First-principles data

1. BaGaH₅ (space group P2₁), holes: HSE06 + SOC Seebeck coefficient α for a doping density of 1e+18/cm³ at 600 K 580 μV/K, Seebeck coefficient α for a doping density of 1e+19/cm³ at 600 K 383 μV/K, Seebeck coefficient α for a doping density of 1e+20/cm³ at 600 K 196 μV/K, Seebeck coefficient α for a doping density of 1e+21/cm³ at 600 K 72 μV/K
2. La₂AuP₂O (space group C2/m), holes: HSE06 + SOC Seebeck coefficient α for a doping density of 1e+18/cm³ at 600 K -29 μV/K, Seebeck coefficient α for a doping density of 1e+19/cm³ at 600 K 104 μV/K, Seebeck coefficient α for a doping density of 1e+20/cm³ at 600 K 141 μV/K
3. ZrTi2N4 (space group Cmcm), holes: HSE06 + SOC Seebeck coefficient α for a doping density of 1e+18/cm³ at 600 K -6 μV/K, Seebeck coefficient α for a doping density of 1e+19/cm³ at 600 K -4 μV/K, Seebeck coefficient α for a doping density of 1e+20/cm³ at 600 K 19 μV/K, Seebeck coefficient α for a doping density of 1e+21/cm³ at 600 K 60 μV/K
4. La₃MoN₅ (space group I4/mcm), electrons: HSE06 + SOC Seebeck coefficient α for a doping density of 1e+18/cm³ at 600 K -691 μV/K, Seebeck coefficient α for a doping density of 1e+19/cm³ at 600 K -493 μV/K, Seebeck coefficient α for a doping density of 1e+20/cm³ at 600 K -299 μV/K, Seebeck coefficient α for a doping density of 1e+21/cm³ at 600 K -127 μV/K